Simulation summary

formula  symmetry  case  method  remark  enthalpy of formation [eV per atom]
PbSnSTe  Pmmn  -  DFT-LDA  doubtful: it includes the strain energy of another functional's geometry  -0.39
Lu2Pd2Pb  P4/mbm  -  DFT-LDA  doubtful: it includes the strain energy of another functional's geometry  -0.81
Hf2TiN3  Immm  -  GGA-PBEsol  -  -1.96
Ni2HgPb  P-6m2  -  r²SCAN  doubtful: it includes the strain energy of another functional's geometry  0.07
La2AgCuSe4  Pma2  -  r2SCAN+D4  doubtful: it includes the strain energy of another functional's geometry  -1.52
Be2Pb2As3P  R3m  -  PET-OMAD-S (machine-learned potential)  -  0.10
Al2In4Te3Se3  -  free-standing 2D crystal  PET-MAD-S 1.6 (machine-learned potential)  -  -0.57
NbWTe4  -  free-standing 2D crystal  GGA-PBE  doubtful: it includes the strain energy of another functional's geometry  -0.23